Simulation summary

H–Si(111) (one H on each surface Si), ordered monolayer of the alkene C6H12 (Si-H* + R-CH=CH2 → Si-CH2CH2R*, R = butyl) / optB88-vdW on rev-vdW-DF2 geometries (remark: not checked against measurements; a small difference, which magnifies errors) / incremental reaction energy per added molecule (3.13 → 3.91 nm⁻², negative if exothermic): -1.9 eV / incremental reaction energy per added molecule (3.91 → 5.21 nm⁻², negative if exothermic): -0.5 eV
pristine TiN(100), MoCl5 adsorbed on a full inhibitor layer of 1,2,4-triazole (bound by triazole → C2H2N3* + ½ H2; 5.6 per nm²), less one molecule per cell,, 1.78 nm² cell, gas at 10 Pa / transition-state theory on rev-vdW-DF2//r²SCAN+rVV10 (remark: not checked against measurements; with estimated vibrations) / log10 θ_mol,eq (fractional, non-reactive) at 400 °C: -5.8
*MoBr3 → *MoBr2 + *Br on Mo3Si(110) (Si-terminated) / rev-vdW-DF2 / length of the breaking Mo-Br bond in the transition state: 4.12 angstrom / magnitude of the imaginary frequency at the transition state in the rigid-slab approximation: 18 cm-1 / total net Bader charge of the adsorbed species in the TS geometry: -0.88 e / ZPE(TS) − ZPE(reactant state): -0.01 eV
amorphous In-Ga-Zn oxide (In:Ga:Zn = 3:1:2), In atom (with a share of the trapped electrons; neighbours O at 2.15, 2.16, 2.22 and 2.31 Å; nearest metal In at 2.82 Å; 2.38 Å from the defect) at interstitial H (charge -1; as a hydroxyl; nearest metals Zn at 2.3 Å, In at 2.4 Å, In at 2.7 Å, In at 2.8 Å and In at 3.0 Å) / HSE06 on r²SCAN geometries (remark: such values missed their lab check, which had only other elements; a learned potential made the glass; metals trap two of the electrons, and in HSE06 such forms are almost never as stable as charge +1; includes a lasting rearrangement of the glass) / ¹¹⁵In quadrupole coupling C_Q (eQV_zz/h): 235 MHz / asymmetry parameter of the nuclear quadrupole interaction: 0.43
the gas-phase dissociative ionization e⁻ + MoCl4(OMe) → MoCl3(OMe)⁺ + Cl + 2 e⁻ / PBE0-D3(BJ)//ωB97X-D3(BJ) (remark: not checked against measurements) / minimum energy thermochemically required for the reaction at 0 K: 10.42 eV
vacancy of Se in free-standing monolayer MoSSe (Janus 2H) / rev-vdW-DF2 (remark: not checked against measurements) / formation energy in the neutral charge state (μ_Se from bulk Se): 2.37 eV
MoOCl(NH2)⁺ + O + 2e⁻ channel in electron ionization of gaseous MoO2Cl(NH2) / PBE0-D3(BJ)//ωB97X-D3(BJ) (remark: not checked against measurements) / minimum energy thermochemically required for the reaction at 0 K: 14.32 eV
a-HfO2 slab with 6.7 surface OH per nm², HfCl4 adsorbed on a full inhibitor layer of iodoethane (bound by EtI → C2H5* + I*; 1.7 per nm²), 1.19 nm² cell / transition-state theory on r²SCAN+rVV10 (remark: not checked against measurements; one patch of a glass that a learned potential made; with estimated vibrations) / activation energy for molecular desorption from the Arrhenius equation at 250 °C: 1.73 eV / log10(A_des / s⁻¹) for molecular desorption at 250 °C: 18.2 / base-10 logarithm of the rate constant for desorption of the intact molecule in s⁻¹ at 150 °C: -2.4 / base-10 logarithm of the rate constant for desorption of the intact molecule in s⁻¹ at 250 °C: 1.6 / base-10 logarithm of the rate constant for desorption of the intact molecule in s⁻¹ at 350 °C: 4.2
SiO2(101) (α-cristobalite, 4.9 single silanols/nm²), band of the antisymmetric C-H stretch of CH3 bonded to N (the 2nd highest in wavenumber of 3 such; one mode per cell) at the reacting site after the step O-H* + Mo(NtBu)2(NMe2)2 → O-Mo(NtBu)2(NMe2)* + HNMe2, 1.6 nm² cell / r²SCAN+rVV10 (remark: the product may have lower forms) / avg. bond length (stretching bonds): 1.094 angstrom / Cartesian interatomic force constant along the bond: 29.6 eV/Å²
Ru(CO)3* fragmentation step giving Ru(CO)2* + CO* on an Ru(10-15) slab / rev-vdW-DF2 (remark: this method missed its lab check) / activation energy (E_a) relative to the adsorbed reactant state: 0.03 eV
H-adsorbed Ni(111) (θ = 28.9 H/nm², initially adsorbate-free surface), 0.62 nm² cell / rev-vdW-DF2//r²SCAN+rVV10 (remark: its electronic state is in doubt; r2SCAN+rVV10 missed its lab check on level shifts) / WF: 5.21 eV / work function change relative to the unmodified surface: -0.14 eV
amorphous oxide with a metal composition of In:Ga:Zn = 1:1:4, Zn atom (bonded to 5 O at 1.96 to 2.22 Å), defect-free, quenched sample 3 / LAK on r²SCAN geometries (remark: such values missed their lab check; a learned potential made the glass) / nuclear quadrupole coupling constant C_Q of ⁶⁷Zn: 16.9 MHz
Si2N2O (Cmc21), Al on Si's site next to interstitial H, charge -1, spin 1/2, about C1 symmetry, nucleus: N with 2 Si at 1.68 Å and 1 Al at 1.84 Å, 2.46 Å from the atom with the most spin / PBEsol on HSE06 geometries (remark: this charge is never the stable one; the sign means little, as η is near 1) / C_Q(¹⁴N): -1.29 MHz
[TiCl3(H2O)3]+ in aqueous media, octahedral, singlet / B3LYP-D4/C-PCM with no outer waters / O–H bond length of the H with the most positive partial charge: 0.974 angstrom / zero-point energy (ZPE): 204.9 kJ mol⁻¹ / coordination number of Ti: 6
amorphous InGaZnO4, O atom (bonded to 1 In, 1 Ga and 2 Zn; to 1 In and 2 Zn without the defect; 3.06 Å from the defect) at interstitial H (charge -1; as H on metal; nearest metals Zn at 1.7 Å, In at 1.8 Å, Zn at 2.8 Å, In at 2.8 Å and Ga at 2.9 Å) / DFT (r2SCAN) (remark: not checked against measurements; a learned potential made the glass; usually not the lowest form at this charge; without the cell's charged background, about 0.2 eV higher per unit of positive charge; with the core hole its sign may differ) / ΔE_B(O 1s, initial state) with respect to the pristine-film O average: -0.37 eV / defect-induced initial-state shift in the O 1s binding energy of the same atom: 0.14 eV
SiO2/Si0.75Ge0.25(001) strained to Si, Si dangling bond (backed by two Si and one Ge, a centre of the Pb family) near the interface, 0.9 Å into the Si0.75Ge0.25 from interface 1, total charge 0, reaction: Si• + NH3 → Si-NH2 + H / DFT (r2SCAN) (remark: one path at one site in one model; the bonds that change differ from those named; the released atom ends up bonded, not free; may include a change elsewhere in the stack; not checked against measurements) / E_TS relative to neutral DB + NH3(g): 0.62 eV
cobalt silicide CoSi2 (Fm-3m), freestanding 1.23-nm-thick (111)-oriented thin film, 12 atomic layers, both faces Si-terminated and cut 0.77 Å above the next Co layer, with 8.2 Cl atoms/nm² adsorbed in an ordered layer on the top face, 300 K, current along [1-21] / RPBE on rescaled r²SCAN geometries (remark: not checked against measurements) / Sharvin conductance per unit width with E_F shifted by -0.2 eV: 12.5 G₀/nm / Sharvin conductance per unit width with E_F shifted by -0.1 eV: 12.0 G₀/nm / Sharvin conductance per unit width with E_F shifted by +0.1 eV: 9.65 G₀/nm / Sharvin conductance per unit width with E_F shifted by +0.2 eV: 8.44 G₀/nm
the aqueous equilibrium [In(H2O)6]³⁺ + CH5N ⇌ [In(CH5N)(H2O)5]³⁺ + H2O, ligand, in any protonation state: methylamine / ωB97M-V/SMD//B3LYP-D4 with no outer waters (remark: this method missed its lab check; the method's mean absolute error on like measurements is 8.1 log units) / log10 of the complex formation constant at 25 °C: 6.7 / ΔG° of reaction at 25 °C: -38.0 kJ mol⁻¹
B20 RuSi, point defect Zn_i / hybrid DFT (HSE06) (remark: a lower state may be missing; a further charge may be stable; this method missed its lab check) / most positive stable charge: 2 e / minimum stable charge q_min: 0.00 e
amorphous oxide with a metal composition of In:Ga:Zn = 2:1:1, nearest metal to an H on metal at an O vacancy holding two H (charge 0) / LAK ΔSCF on r²SCAN geometries (remark: not checked against measurements; a learned potential made the glass; some sites include a lasting rearrangement of the glass) / Ga 2p BE shift vs. the defect-free film's Ga mean (average of 4 Ga sites): -0.02 eV / Ga 2p BE shift vs. the defect-free film's Ga mean (lowest of 4 Ga sites): -0.29 eV / XPS binding-energy shift of Ga 2p from the gallium average in the defect-free film (highest value among 4 sites where the probed atom is Ga): 0.29 eV / site-to-site variation (1σ) in the Ga 2p core-level shift across the 4 sites where the atom in question is Ga: 0.24 eV / In 3d BE shift vs. the defect-free film's In mean (average of 5 In sites): 0.29 eV / In 3d BE shift vs. the defect-free film's In mean (lowest of 5 In sites): 0.11 eV
the reaction CH2CC* → CHCC* + H* on Al/Co-terminated CoAl(110) / r²SCAN+rVV10//rev-vdW-DF2 (remark: not checked against measurements; the slab's lower magnetic state isn't used) / surface reaction energy ΔE, each adsorbate in its own cell: -0.09 eV
yttrium palladium silicide YPd2Si2 (I4/mmm) / r²SCAN+SOC (remark: not checked against measurements) / electron-phonon coupling parameter: 0.383 / transport electron-phonon coupling constant λ_tr along a: 0.437 / λ_tr,c: 0.383 / Allen-Dynes logarithmic average phonon frequency: 16.9 meV
gas-phase reaction NiF2 + H2 → NiHF + HF / CCSD(T)//PBE0-D3(BJ) (remark: not checked against measurements; the program warned about an electronic state; a large T1 diagnostic) / reaction enthalpy at 298 K: 71.6 kJ mol⁻¹
NiAl intermetallic (Pm-3m), vacancy-mediated Ag diffusion, on Ni's site, paired with a vacancy of Ni / optB86b-vdW on r²SCAN geometries (remark: not checked against measurements; an upper bound; activation energies built on it missed their lab check) / migration energy for three-dimensional diffusion: 2.48 eV / highest saddle-point energy for solute jumps, relative to the most stable solute–vacancy pair: 1.89 eV
CaZn2Al2 intermetallic (I4/mmm) / RPBE + Boltzmann transport (remark: the same calculation in r2SCAN missed its lab check) / ρ_ph along the a axis at 295 K: 8.70 μΩ·cm / ρ_ph along the c axis at 295 K: 12.1 μΩ·cm / direction-averaged phonon-limited resistivity at 295 K: 9.60 μΩ·cm
monoclinic Ga2O3, point defect Cr_Ga, charge +2, spin 1/2, on the Ga site with 4 O at a mean 1.84 Å, about Cs symmetry, nucleus: Ga with 6 O at 1.90 to 2.14 Å, 3.33 Å from the atom with the most spin / r²SCAN on HSE06 geometries (remark: the isotropic part lacks core polarization; in a test radical the isotropic part was over 25% off the all-electron value) / ⁶⁹Ga isotropic hyperfine coupling: 16.0 MHz / ⁶⁹Ga anisotropic hyperfine parameter b (A∥ = a + 2b): 1.13 MHz
3C-SiC (F-43m), interstitial Zn, charge +2, no free-carrier scattering, 1e20 defects/cm³ / PBEsol (partly with r²SCAN force constants) + T-matrix and Boltzmann transport (remark: the same calculation in r2SCAN missed its lab check on dopants that give free carriers; the defect's scattering is probably a little low; may not be converged in the phonon mesh) / loss of lattice thermal conductivity (LTC) at 300 K: 61 % / increase in thermal resistivity at 300 K: 3.2 m K/kW
amorphous oxide with a metal composition of In:Ga:Zn = 10:1:1, O atom (bonded to 4 In; 3.01 Å from the defect) at interstitial H (charge -1; as H on metal; nearest metals In at 1.9 Å, In at 2.2 Å, In at 2.6 Å, In at 3.2 Å and In at 3.3 Å) / LAK on r²SCAN geometries (remark: such values missed their lab check; a learned potential made the glass; usually not the lowest form at this charge; the sign means little, as η is near 1) / ¹⁷O QCC (C_Q): 2.18 MHz
Ta(HN(CH3)2)(NH) adsorbed on N-terminated ε-TaN(10-11) / rev-vdW-DF2 / nearest surface N distance from adsorbate Ta: 2.10 angstrom / shortest Ta(adsorbate)–Ta(surface) bond length: 2.68 angstrom / nearest surface Ta distance from adsorbate N: 2.17 angstrom / length of the longest Ta-N bond within the adsorbed species: 2.26 angstrom / length of the C–N bond in the adsorbed state: 1.48 angstrom
Ir thermal ALD on Ir(211) with Ir(CH2CHCH2)3 as the precursor and H2 as the co-reactant, doses: 10 Pa for 2 s then 100 Pa for 10 s, with 5 s purges / a mean-field microkinetic model on optB88-vdW//rev-vdW-DF2 (worse than guessing on published processes) (remark: this model missed its lab check; every site acts as a step edge in the model; the precursor already loosens a ligand as it lands; the model has no sink for the precursor's carbon, so any that stays limits growth; unlimited, CVD-like growth from an endless supply of gas, with solid C favoured) / net GPC (Ir, 200 °C): 440 atoms/nm² / net GPC (Ir, 400 °C): 46 atoms/nm²
clean Ge(100)-p(2×2) with buckled dimers, surface Ge atom (bonded to 2 Ge, and to O of the adsorbate; 0.8 Å below the adsorbate-free surface's top heavy atom) beside reacted N2O (split into N2 (with no bond to the surface) and O (on Ge)), coverage 0.78 per nm² / r²SCAN on r²SCAN+rVV10 geometries (remark: other products may be lower) / atoms-in-molecules (AIM) charge on Ge in the ground state: 0.74 e
gas-phase reaction ReO2Cl⁻ → ReOCl⁻ + O / ωB97M-V//ωB97X-D3(BJ) (remark: not checked against measurements) / dissociation energy at 0 K: 6.99 eV